Crystal & Symmetry & Case & Theory & Remark & Result \\
\hline
non-crystalline Ga-Zn oxide of metal composition Ga:Zn = 1:5 & - & H atom (neighbours Zn at 1.66 Å (which has 3 O), Zn at 1.68 Å (3 O); nearest O at 2.70 and 2.72 Å) at an O vacancy holding two H (charge 0; as two H on metals; the missing O was bonded to 2 Ga and 1 Zn; nearest metals Ga at 1.8 Å, Zn at 2.0 Å, Ga at 2.8 Å, Zn at 3.2 Å and Zn at 3.3 Å) & HSE06 on r2SCAN geometries & such values missed their lab check, which had only other elements; a learned potential made the glass; includes a lasting rearrangement of the glass & quadrupolar coupling C_Q(²H) 0.059 MHz; EFG asymmetry parameter η 0.50 \\
osmium & P6$_{3}$/mmc, no. 194 & Co_Os at the (0001) I2 stacking fault & r²SCAN & this method missed its lab check; the reference site may not be converged & Δγ per 1% of sites (dilute random solution estimate) -10.7 mJ/m² \\
zirconium nitride & Fm-3m, no. 225 & $\mathrm{Ar_{i}}$ diffusion, at rest Ar takes a site of N and pushes that atom out, at the highest saddle for diffusion in three dimensions, Ar next to 4 N and 6 Zr, host N displaced off the lattice sites & r²SCAN & rough, from a coarse k-mesh & relaxation volume ΔV$_{rel}$ 23.7 Å3 \\
silicon-I & - & Pt-Se pair ($\mathrm{Pt_{Si}}$–$\mathrm{Se_{Si}}$), charge 0, spin 1, about C3v symmetry, nucleus: Si with 4 Si at 2.36 Å, 3.81 Å from the atom with the most spin, mean of 6 alike & HSE & the ground state is unsure; sensitive to the k-mesh & Voronoi spin population of the atom 0.048 electrons; net s-electron spin within the atom's projector augmented-wave sphere 0.005 electrons; p-orbital spin population in the atom's PAW sphere 0.009 electrons; d-projected spin magnetization within the atom's PAW sphere 0.004 electrons \\
monoclinic Hf$_{0.5}$Zr$_{0.5}$O$_{2}$, space group P21/c, with Mg on 3.12% and Ta on 6.25% of cation sites & - & stress-free, one quasi-random Zr15Hf14Ta2MgO64 cell & HSE & not checked against measurements & calculated energy gap (counting any defect levels) 5.18 eV \\
m-HfO$_{2}$(001)/a-SiO$_{2}$ heterostructure & - & O atom (bonded to 1 H at 0.96 Å, 1 Si at 1.67 Å and 1 Hf at 2.43 Å; bonded to the added H; 1.0 Å into the amorphous SiO2 from the interface) at interstitial H (charge +1; 1.3 Å into the amorphous SiO2 from the interface) in a stack & PBEsol ΔSCF on HSE06 geometries & atoms' shifts narrowly missed their lab check; one small model of the interface & E$_{B}$(O 1s, with defect) − E$_{B}$(O 1s, same atom without defect) 3.16 eV; O 1s ΔBE, initial-state part (with defect minus without, same atom) 2.31 eV; contribution of final-state screening to the oxygen 1s XPS shift compared with the same atom without the defect 0.85 eV \\
non-crystalline In-Ga oxide of metal composition In:Ga = 2:1 & - & O atom (bonded to 3 In and 1 Ga at 1.87 to 2.26 Å), defect-free, quenched sample 6 & r2SCAN with semicore states & such values missed their lab check; a learned potential made the glass & oxygen-17 quadrupolar coupling C_Q 1.63 MHz \\
W(NtBu)2(NMe2)2 adsorbed on bare GaAs(110) & - & coverage 0.55 per nm², intact & r2SCAN+rVV10 & - & shortest bond from adsorbate N to surface Ga 2.11 angstrom; largest Δd(W-N) on adsorption 0.154 angstrom; largest Δd(C-N) on adsorption 0.034 angstrom \\
(10-10) surface of fluorinated wurtzite-type ZnO, 11.9 F atoms/nm² & - & ligand transfer F* + TaCl5 → Cl* + TaFCl4, which hands Cl to a top Zn atom (originally bonded to 4 F and 1 O), 1.34 nm² cell & transition-state theory on r2SCAN+rVV10 & this method missed its lab check on barriers; a higher saddle may lie on the way; a lower path may exist; the products lie above the transition state; the surface is metastable, as it has a lower form & log10 of the rate constant (s⁻¹) from the adsorbed state at 150 °C 9.2; log10 of the rate constant (s⁻¹) from the adsorbed state at 250 °C 9.9; log10 of the rate constant (s⁻¹) from the adsorbed state at 350 °C 10.4 \\
layered hexagonal AlN alloyed with Mg and V (8.33% and 4.17% of the cation sublattice, respectively), flat layers imposed & - & stress-free, one quasi-random Al42Mg4V2N48 cell & r²SCAN & the same calculation in HSE06 missed its lab check & calculated energy gap (counting any defect levels) 0.57 eV \\
carbon & Fd-3m, no. 227 & substitutional O impurity, net spin 1 μB at charge +1 and 0 μB at charge 0 & r²SCAN & the spin is unsure; may be a broken-symmetry spin state; such energies were too low in their lab check & classical (Franck-Condon) emission energy for radiative electron capture at charge +1 2.00 eV; vertical electron photoionization energy of the defect in charge state 0 3.41 eV; vertical luminescence energy for valence-band hole capture, initial defect charge 0 0.95 eV; E$_{abs}$ for hole photoemission to the valence band from q = +1 (vertical) 2.35 eV \\
amorphous SiO2 with 4.1 OH per nm² & - & reaction O-H* + O-NbF4* → (O)2NbF3* + HF (later ligand exchange; following O-H* + NbF5 → O-NbF4* + HF; the grafted Nb is bonded to one O and one OH of the surface), 1.45 nm² cell & rev-vdW-DF2//r2SCAN+rVV10 & r2SCAN+rVV10 missed its lab check on barriers; a lower path may exist; one patch of a glass that a learned potential made; the saddle may be that of another motion & E$_{act}$ 1.13 eV; activation energy of the reverse reaction starting from the adsorbed products 0.03 eV; overall barrier height, largest energy difference between any state and a later, higher one, counting desorption 1.31 eV \\
reaction Ir(CH2CHCH2)(CH2CCH2)* → Ir(CH2CHCH2)* + CH2CCH2* on Si-terminated IrSi(011) (axes b < a < c) precovered with 15.3 Si per nm² & - & 1.57 nm² cell & r2SCAN+rVV10//rev-vdW-DF2 & the same calculation in rev-vdW-DF2 missed its lab check on clean surfaces' barriers; the surface itself rearranges; the saddle has no imaginary mode on a rigid slab; the layer is metastable; the saddle is mainly another motion than the bond's breaking & barrier height from the adsorbed reactant to the transition state 1.31 eV \\
the gas-phase protolysis Ga(C2H5)2(OH) + H2O → Ga(C2H5)(OH)2 + C2H6 & - & - & ωB97M-V//ωB97X-D3(BJ) & - & transmission coefficient κ (Eckart tunneling, highest TS, 100 °C) 4.5; transmission coefficient κ (Eckart tunneling, highest TS, 200 °C) 2.4; transmission coefficient κ (Eckart tunneling, highest TS, 300 °C) 1.8; transmission coefficient κ (Eckart tunneling, highest TS, 400 °C) 1.5 \\
clean cobalt (0001) surface & - & reaction Co(C5H5)(CO)* → Co(C5H5)* + CO* (further dissociation; following CoCp(CO)2 → Co(C5H5)(CO)* + CO*; the grafted Co is bonded to four Co of the surface), 0.84 nm² cell & RPBE//r2SCAN+rVV10 & not checked against measurements & net energy change on reaction, ΔE -0.02 eV; reaction energy to the product, at the best site found -0.19 eV \\
bare β-Si3N4(0001) & - & Ge atom (in GeH3; bonded to 3 H, and to N of the surface) of reacted GeH4 (split into GeH3 (on N and Si) and H (on Si)), coverage 0.67 per nm² & r2SCAN+rVV10 & the surface is metastable, as it has a lower form; other products may be lower & smallest bonded Ge–H distance 1.51 angstrom; longest Ge–H bond length 1.66 angstrom; Ge–N bond length to the surface 1.81 angstrom; vertical distance above the highest heavy atom of the adsorbate-free surface 1.3 angstrom \\